Relaxed structures from a DFT study of these cases:
- the reaction Al(CF3COO)* + F* + CF3COOH(g) → Al(CF3COO)2* + HF(g) at a top Al atom (originally bonded to 3 O and 3 F) on fluorinated α-Al2O3(0001), with 15.3 F per nm²
- the reaction Al(CF3COO)2* + F* → Al vacancy + AlF(CF3COO)2(g) at a top Al atom (originally bonded to 3 O and 3 F) on fluorinated α-Al2O3(0001), with 15.3 F per nm²
- the reaction Al* + 3 F* → Al vacancy + AlF3(g) at a top Al atom (originally bonded to 3 O and 3 F) on fluorinated α-Al2O3(0001), with 15.3 F per nm²
- the reaction Al* + 3 F* + 2 CF3COOH(g) → Al vacancy + AlF(CF3COO)2(g) + 2 HF(g) at a top Al atom (originally bonded to 3 O and 3 F) on fluorinated α-Al2O3(0001), with 15.3 F per nm²
- a top Al atom (originally bonded to 3 O and 3 F) carrying 1 CF3COO (the surface has 1 F fewer) on fluorinated α-Al2O3(0001), with 15.3 F per nm²
- a top Al atom (originally bonded to 3 O and 3 F) carrying 2 CF3COO (the surface has 2 F fewer) on fluorinated α-Al2O3(0001), with 15.3 F per nm²

They can include metastable forms and reference structures, such as a clean host or a free molecule. Learned potentials proposed many of the starting structures, and made any amorphous part.

A slab (42 Al, 4 C, 46 F and 46 O atoms), relaxed in r2SCAN+rVV10 with the first 28 atoms held:
138
Lattice="12.5758 0 0 -6.2879 10.891 0 0 0 25" pbc="T T F"
F 10.91 0.639 6
F 1.387 1.123 6.001
F 3.873 1.349 6.001
F 6.419 2.195 6.001
F 9.472 2.679 6
F -0.618 2.905 6
F 1.928 3.751 6
F 4.981 4.235 6
F 7.466 4.461 6
F -2.563 5.307 6
F 0.489 5.791 6
F 2.975 6.017 6
F 5.521 6.863 6
F -4.002 7.347 6
F -1.516 7.573 6
F 1.03 8.419 6.001
F 4.082 8.903 6
F 6.568 9.129 6
F -3.462 9.975 6
F -0.409 10.459 6
F 2.077 10.684 6
Al 5.391 1.038 6.824
Al 0.899 2.593 6.824
Al 8.984 4.149 6.824
Al 4.492 5.705 6.824
Al 0.001 7.261 6.824
Al -4.491 8.817 6.824
Al 3.594 10.373 6.824
Al 6.29 3.631 7.15
Al 2.693 0.517 7.157
Al 10.781 2.074 7.154
Al 1.797 5.185 7.15
Al -2.694 6.744 7.153
Al 5.391 8.3 7.154
Al 0.899 9.854 7.151
O 4.278 0.076 8.065
O 6.779 0.556 8.063
O 9.609 0.923 8.067
O -0.211 1.629 8.078
O 2.284 2.107 8.069
O 5.115 2.48 8.062
O 7.874 3.188 8.063
O 10.371 3.669 8.062
O 0.624 4.035 8.061
O 3.384 4.742 8.06
O 5.882 5.225 8.06
O 8.705 5.594 8.062
O -1.11 6.301 8.062
O 1.386 6.78 8.058
O 4.215 7.149 8.062
O 6.971 7.865 8.075
O -3.106 8.339 8.066
O -0.277 8.705 8.061
O 2.486 9.411 8.065
O 4.985 9.89 8.077
O -4.775 10.258 8.084
Al 12.571 0.002 8.911
Al 8.088 1.557 8.878
Al 3.594 3.11 8.874
Al -0.894 4.668 8.877
Al 7.186 6.227 8.878
Al 2.694 7.775 8.871
Al -1.797 9.335 8.876
Al 5.393 1.04 9.421
Al 0.902 2.589 9.433
Al 8.988 4.153 9.419
Al 4.493 5.706 9.418
Al -0.001 7.261 9.418
Al -4.501 8.825 9.446
Al 3.596 10.367 9.428
O 8.363 0.114 10.236
O 3.879 1.676 10.233
O 6.702 2.037 10.238
O 9.196 2.518 10.232
O -0.624 3.235 10.225
O 2.211 3.598 10.231
O 4.716 4.078 10.232
O 7.471 4.777 10.236
O -2.283 5.158 10.232
O 0.214 5.631 10.233
O 2.96 6.334 10.217
O 5.806 6.697 10.227
O 8.302 7.186 10.239
O -1.519 7.898 10.231
O 1.307 8.264 10.228
O -0.682 10.297 10.233
O 11.184 0.472 10.263
O 1.117 0.949 10.273
O 3.814 8.739 10.25
O 6.552 9.454 10.311
O -3.191 9.827 10.26
Al 10.772 2.095 11.148
Al 0.901 9.857 11.15
Al 2.711 0.542 11.177
Al 6.301 3.629 11.158
Al 1.793 5.185 11.152
Al -2.688 6.745 11.159
Al 5.386 8.264 11.177
Al 12.559 0.023 11.537
Al 8.088 1.554 11.474
Al 3.619 3.143 11.461
Al -0.897 4.674 11.472
Al 7.203 6.207 11.47
Al 2.682 7.769 11.456
Al -1.785 9.335 11.467
F 4.199 7.37 12.249
F 7.06 0.398 12.305
F 9.605 1.243 12.304
F -0.478 1.562 12.255
F 2.603 2.003 12.291
F 5.123 2.804 12.302
F 7.61 3.024 12.305
F -1.954 3.537 12.29
F 0.619 4.349 12.298
F 3.117 4.606 12.293
F 6.167 5.062 12.304
F 8.717 5.905 12.303
F -1.371 6.147 12.3
F 1.65 6.626 12.294
F 6.706 7.662 12.292
F -2.808 8.183 12.304
F -0.269 9.018 12.298
F 2.22 9.252 12.284
F -2.242 10.815 12.305
O 5.225 9.703 12.505
O -4.77 10.664 12.495
C 5.065 9.882 13.839
C -4.575 10.346 13.812
O -4.597 9.234 14.224
O 11.593 0.031 14.37
F 1.254 1.728 14.482
F 3.32 8.359 14.494
F 5.36 7.605 14.561
F 3.275 0.979 14.739
C 4.6 8.684 14.731
C 1.972 0.651 14.779
F 1.679 0.268 16.014
F 4.693 9.063 15.996

A slab (42 Al, 4 C, 46 F and 46 O atoms), relaxed in r2SCAN+rVV10 with the first 28 atoms held:
138
Lattice="12.5758 0 0 -6.2879 10.891 0 0 0 25" pbc="T T F"
F 10.91 0.639 6
F 1.387 1.123 6.001
F 3.873 1.349 6.001
F 6.419 2.195 6.001
F 9.472 2.679 6
F -0.618 2.905 6
F 1.928 3.751 6
F 4.981 4.235 6
F 7.466 4.461 6
F -2.563 5.307 6
F 0.489 5.791 6
F 2.975 6.017 6
F 5.521 6.863 6
F -4.002 7.347 6
F -1.516 7.573 6
F 1.03 8.419 6.001
F 4.082 8.903 6
F 6.568 9.129 6
F -3.462 9.975 6
F -0.409 10.459 6
F 2.077 10.684 6
Al 5.391 1.038 6.824
Al 0.899 2.593 6.824
Al 8.984 4.149 6.824
Al 4.492 5.705 6.824
Al 0.001 7.261 6.824
Al -4.491 8.817 6.824
Al 3.594 10.373 6.824
Al 6.288 3.631 7.15
Al 2.694 0.518 7.155
Al 10.783 2.072 7.157
Al 1.797 5.186 7.153
Al -2.694 6.743 7.15
Al 5.39 8.3 7.156
Al 0.9 9.853 7.15
O 4.279 0.076 8.061
O 6.778 0.559 8.058
O 9.613 0.924 8.071
O -0.206 1.626 8.087
O 2.281 2.105 8.075
O 5.111 2.481 8.06
O 7.872 3.188 8.061
O 10.372 3.665 8.063
O 0.62 4.032 8.066
O 3.38 4.742 8.063
O 5.879 5.225 8.062
O 8.704 5.592 8.061
O -1.109 6.298 8.06
O 1.388 6.778 8.064
O 4.213 7.148 8.063
O 6.973 7.861 8.066
O -3.104 8.338 8.063
O -0.276 8.7 8.058
O 2.484 9.413 8.06
O 4.984 9.897 8.082
O -4.768 10.264 8.079
Al 8.085 1.556 8.872
Al 3.593 3.109 8.877
Al -0.899 4.667 8.871
Al 7.184 6.228 8.877
Al 2.695 7.784 8.878
Al -1.792 9.335 8.869
Al -6.284 10.885 8.919
Al 5.388 1.035 9.418
Al 0.898 2.582 9.444
Al 8.977 4.15 9.418
Al 4.489 5.708 9.421
Al 0.003 7.257 9.417
Al -4.488 8.824 9.431
Al 3.601 10.38 9.436
O 8.353 0.11 10.225
O 3.874 1.677 10.23
O 6.686 2.041 10.233
O 9.18 2.516 10.226
O 2.204 3.598 10.238
O 4.707 4.08 10.237
O 7.462 4.783 10.237
O -2.286 5.157 10.22
O 0.212 5.624 10.235
O 2.967 6.334 10.236
O 5.797 6.708 10.232
O 8.296 7.185 10.232
O -1.52 7.886 10.226
O 1.308 8.256 10.232
O 3.802 8.737 10.231
O -3.18 9.822 10.244
O -0.673 10.283 10.213
O 11.204 0.499 10.289
O 1.115 0.956 10.321
O -0.625 3.212 10.259
O 6.573 9.456 10.264
Al -2.701 6.742 11.146
Al 0.902 9.845 11.149
Al 2.73 0.525 11.189
Al 10.74 2.081 11.17
Al 6.288 3.638 11.159
Al 1.793 5.185 11.158
Al 5.381 8.294 11.158
Al 8.046 1.55 11.459
Al 3.606 3.132 11.466
Al -0.908 4.681 11.457
Al 7.184 6.225 11.471
Al 2.692 7.773 11.474
Al -1.777 9.322 11.452
Al -6.278 10.883 11.555
F -2.009 3.555 12.248
F -2.181 10.836 12.244
F 7.028 0.389 12.291
F 9.549 1.207 12.269
F 2.588 1.984 12.294
F 5.113 2.807 12.305
F 7.595 3.023 12.302
F 0.597 4.343 12.307
F 3.102 4.591 12.305
F 6.157 5.072 12.305
F 8.701 5.913 12.3
F -1.388 6.145 12.295
F 1.651 6.621 12.301
F 4.204 7.445 12.298
F 6.695 7.692 12.295
F -2.834 8.187 12.282
F -0.272 8.997 12.29
F 2.211 9.247 12.299
F 5.183 9.727 12.274
O -0.565 1.48 12.538
O -4.709 10.54 12.479
C -0.242 1.833 13.805
C -4.715 10.168 13.798
O 0.81 1.589 14.308
O 6.952 9.577 14.284
F 3.378 0.781 14.503
F 10.028 2.343 14.463
F -2.543 9.535 14.542
F -1.049 3.911 14.631
C -1.269 2.589 14.718
C -3.479 10.491 14.706
F -1.026 2.218 15.97
F -3.89 10.441 15.966

A slab (42 Al, 4 C, 46 F and 46 O atoms), relaxed in r2SCAN+rVV10 with the first 28 atoms held:
138
Lattice="12.5758 0 0 -6.2879 10.891 0 0 0 25" pbc="T T F"
F 10.91 0.639 6
F 1.387 1.123 6.001
F 3.873 1.349 6.001
F 6.419 2.195 6.001
F 9.472 2.679 6
F -0.618 2.905 6
F 1.928 3.751 6
F 4.981 4.235 6
F 7.466 4.461 6
F -2.563 5.307 6
F 0.489 5.791 6
F 2.975 6.017 6
F 5.521 6.863 6
F -4.002 7.347 6
F -1.516 7.573 6
F 1.03 8.419 6.001
F 4.082 8.903 6
F 6.568 9.129 6
F -3.462 9.975 6
F -0.409 10.459 6
F 2.077 10.684 6
Al 5.391 1.038 6.824
Al 0.899 2.593 6.824
Al 8.984 4.149 6.824
Al 4.492 5.705 6.824
Al 0.001 7.261 6.824
Al -4.491 8.817 6.824
Al 3.594 10.373 6.824
Al 6.287 3.63 7.15
Al -2.694 6.743 7.149
Al 2.694 0.518 7.157
Al 10.783 2.072 7.157
Al 1.797 5.186 7.152
Al 5.39 8.3 7.155
Al 0.9 9.854 7.15
O 4.279 0.076 8.064
O 6.778 0.558 8.06
O 9.611 0.924 8.071
O -0.206 1.624 8.089
O 2.28 2.102 8.079
O 5.109 2.479 8.064
O 7.871 3.189 8.061
O 10.373 3.665 8.062
O 0.621 4.031 8.063
O 3.381 4.741 8.063
O 5.88 5.222 8.06
O 8.704 5.592 8.059
O -1.108 6.3 8.056
O 1.39 6.78 8.061
O 4.214 7.147 8.06
O 6.973 7.862 8.065
O -3.103 8.339 8.062
O -0.274 8.703 8.058
O 2.484 9.414 8.061
O 4.983 9.897 8.081
O -4.769 10.265 8.082
Al 8.083 1.557 8.874
Al 3.591 3.108 8.883
Al -0.896 4.67 8.867
Al 7.184 6.228 8.872
Al 2.697 7.783 8.875
Al -1.791 9.334 8.87
Al 6.29 10.883 8.924
Al 5.382 1.036 9.424
Al 0.899 2.578 9.443
Al 8.98 4.154 9.417
Al 4.49 5.702 9.418
Al 0.006 7.261 9.415
Al -4.488 8.824 9.433
Al 3.599 10.38 9.434
O 8.36 0.114 10.235
O 3.866 1.667 10.246
O 6.686 2.04 10.237
O 9.179 2.516 10.224
O -0.622 3.216 10.249
O 2.206 3.594 10.235
O 4.704 4.074 10.237
O 7.464 4.78 10.235
O -2.281 5.163 10.213
O 0.216 5.628 10.225
O 2.971 6.334 10.231
O 5.8 6.701 10.222
O 8.302 7.185 10.229
O -1.515 7.892 10.222
O 1.311 8.259 10.232
O 3.804 8.736 10.227
O -0.672 10.288 10.22
O 11.196 0.498 10.29
O 1.103 0.954 10.337
O 6.569 9.457 10.262
O -3.184 9.822 10.252
Al 1.8 5.187 11.149
Al -2.691 6.747 11.146
Al 5.381 8.286 11.142
Al 2.71 0.511 11.213
Al 10.745 2.095 11.151
Al 6.283 3.636 11.16
Al 0.908 9.848 11.152
Al 8.053 1.556 11.465
Al 3.597 3.118 11.474
Al -0.899 4.682 11.453
Al 7.194 6.218 11.462
Al 2.696 7.773 11.471
Al -1.769 9.332 11.452
Al 6.284 10.874 11.57
F -2.026 3.569 12.222
F 7.041 0.391 12.299
F 9.561 1.243 12.3
F 2.561 1.978 12.31
F 5.109 2.806 12.308
F 7.592 3.027 12.303
F 0.617 4.348 12.279
F 3.107 4.588 12.301
F 6.159 5.075 12.302
F 8.71 5.917 12.297
F -1.377 6.145 12.292
F 1.658 6.622 12.298
F 4.211 7.437 12.29
F 6.704 7.692 12.263
F -2.802 8.189 12.287
F -0.263 9.003 12.29
F 2.22 9.247 12.3
F 5.173 9.713 12.277
F -2.2 10.822 12.272
O -0.558 1.513 12.529
O -4.76 10.473 12.509
C -0.684 1.429 13.87
C -4.45 10.415 13.858
O 2.592 0.275 14.381
F -0.724 3.791 14.404
O 12.243 0.467 14.483
F -4.176 8.154 14.486
F 6.345 8.819 14.459
F 9.973 2.696 14.564
C -1.278 2.613 14.708
C -4.986 9.207 14.7
F -1.02 2.367 15.984
F -4.895 9.538 15.982

A slab (42 Al, 4 C, 46 F and 46 O atoms), relaxed in r2SCAN+rVV10 with the first 28 atoms held:
138
Lattice="12.5758 0 0 -6.2879 10.891 0 0 0 25" pbc="T T F"
F 10.91 0.639 6
F 1.387 1.123 6.001
F 3.873 1.349 6.001
F 6.419 2.195 6.001
F 9.472 2.679 6
F -0.618 2.905 6
F 1.928 3.751 6
F 4.981 4.235 6
F 7.466 4.461 6
F -2.563 5.307 6
F 0.489 5.791 6
F 2.975 6.017 6
F 5.521 6.863 6
F -4.002 7.347 6
F -1.516 7.573 6
F 1.03 8.419 6.001
F 4.082 8.903 6
F 6.568 9.129 6
F -3.462 9.975 6
F -0.409 10.459 6
F 2.077 10.684 6
Al 5.391 1.038 6.824
Al 0.899 2.593 6.824
Al 8.984 4.149 6.824
Al 4.492 5.705 6.824
Al 0.001 7.261 6.824
Al -4.491 8.817 6.824
Al 3.594 10.373 6.824
Al 1.798 5.186 7.149
Al -2.692 6.738 7.144
Al 0.899 9.858 7.145
Al 2.672 0.514 7.16
Al 10.796 2.056 7.163
Al 6.289 3.63 7.153
Al 5.396 8.323 7.162
O 9.566 0.932 8.028
O 2.313 2.139 8.042
O 6.987 7.815 8.041
O 4.277 0.085 8.077
O 6.766 0.559 8.066
O -0.198 1.639 8.073
O 5.113 2.484 8.081
O 7.866 3.195 8.071
O 10.371 3.663 8.073
O 0.633 4.048 8.074
O 3.383 4.758 8.075
O 5.878 5.226 8.087
O 8.718 5.585 8.073
O -1.106 6.293 8.071
O 1.391 6.779 8.072
O 4.225 7.149 8.086
O -3.094 8.311 8.059
O -0.277 8.7 8.066
O 2.464 9.411 8.057
O 4.97 9.895 8.071
O -4.766 10.245 8.076
Al 8.079 1.557 8.871
Al 3.592 3.13 8.867
Al -0.893 4.656 8.879
Al 7.205 6.214 8.871
Al 2.693 7.794 8.869
Al -1.8 9.326 8.857
Al 12.568 0.003 9.103
Al 5.386 1.036 9.425
Al 0.903 2.582 9.404
Al 8.993 4.131 9.426
Al 4.505 5.729 9.44
Al 0.004 7.251 9.426
Al -4.509 8.797 9.385
Al 3.586 10.406 9.387
O 8.339 0.114 10.23
O 11.115 0.508 10.158
O 1.175 1.014 10.182
O 6.686 2.04 10.245
O 9.192 2.511 10.247
O 7.464 4.782 10.246
O 3.769 8.764 10.222
O 6.58 9.364 10.165
O -3.155 9.771 10.188
O -0.685 10.295 10.242
O 3.854 1.673 10.293
O -0.604 3.211 10.256
O 2.213 3.594 10.276
O 4.709 4.082 10.252
O -2.283 5.133 10.254
O 0.217 5.623 10.259
O 2.983 6.343 10.262
O 5.807 6.742 10.322
O 8.3 7.179 10.275
O -1.507 7.874 10.256
O 1.3 8.256 10.254
Al 2.635 0.446 10.975
Al 5.369 8.446 11.039
Al 10.829 1.968 11.116
Al 6.297 3.621 11.151
Al 1.796 5.197 11.161
Al -2.676 6.726 11.156
Al 0.9 9.861 11.154
Al 8.102 1.555 11.463
Al 3.604 3.126 11.472
Al -0.903 4.624 11.475
Al 7.191 6.211 11.474
Al 2.705 7.79 11.47
Al -1.789 9.336 11.454
F -4.666 10.364 12.154
F 7.064 0.409 12.314
F 9.604 1.213 12.313
F 5.11 2.792 12.312
F 7.6 3.02 12.314
F -1.882 3.433 12.316
F 0.625 4.349 12.331
F 3.117 4.586 12.33
F 6.155 5.061 12.312
F 8.706 5.901 12.325
F -1.391 6.095 12.328
F 1.7 6.627 12.335
F 4.26 7.563 12.296
F -2.816 8.182 12.32
F -0.291 9.044 12.325
F 2.206 9.249 12.319
F 5.202 9.829 12.313
F -2.326 10.818 12.257
F -0.498 1.377 12.428
O 2.49 1.968 12.558
O 6.779 7.742 12.591
Al -6.086 10.789 13.001
C 2.058 1.846 13.747
C 6.945 8.168 13.776
O 1.217 1.014 14.134
O 6.758 9.338 14.168
F 3.828 3.189 14.609
F 7.134 5.941 14.608
C 2.581 2.806 14.851
F 1.79 3.88 14.896
C 7.458 7.198 14.875
F -3.79 7.308 14.949
F 2.54 2.194 16.03
F 6.931 7.539 16.048

A molecule (1 Al, 4 C, 7 F and 4 O atoms), relaxed in r2SCAN+rVV10:
16
pbc="F F F"
Al 0.852 -0.517 -0.552
F 2.076 -1.26 -1.343
O -0.674 -1.725 -0.792
C -1.193 -0.763 -1.403
C -2.593 -0.847 -2.028
F -3.383 0.071 -1.464
F -3.125 -2.047 -1.848
F -2.511 -0.597 -3.336
O -0.534 0.323 -1.501
O 0.803 -0.487 1.326
C 1.391 0.642 1.274
C 1.736 1.367 2.583
F 2.53 0.592 3.324
F 0.611 1.605 3.264
F 2.35 2.517 2.345
O 1.665 1.123 0.151
